DFT results

Q: What does r2SCAN give for an ordered alloy with Sc substituting for 1 of 6 Ga atoms in GaN (gallium nitride) (#186) (wurtzite, charge-neutral Ga₅ScN₆ supercell, space group P31m, uniaxial tension along [0001], other stress components relaxed)?
A: The E_strain at tensile strain ε = 1% is 1.0 meV/atom, the E_strain at tensile strain ε = 2.5% is 6.2 meV/atom, the E_strain at tensile strain ε = 5% is 24.5 meV/atom, the E_strain at tensile strain ε = 7.5% is 54.7 meV/atom, the E_strain at tensile strain ε = 10% is 95.4 meV/atom and the E_strain at tensile strain ε = 12.5% is 144.2 meV/atom.

Task: estimate the r2SCAN result for Ru (#194) (under [101̄0] uniaxial compressive stress) (remark: past the first instability in r2SCAN).
Answer: energy increase ΔE over the unstrained state at 11% compressive strain 321.0 meV/atom, energy increase ΔE over the unstrained state at 12% compressive strain 382.0 meV/atom, energy increase ΔE over the unstrained state at 12.2% compressive strain 397.4 meV/atom, energy increase ΔE over the unstrained state at 12.5% compressive strain 412.6 meV/atom and energy increase ΔE over the unstrained state at 12.8% compressive strain 427.6 meV/atom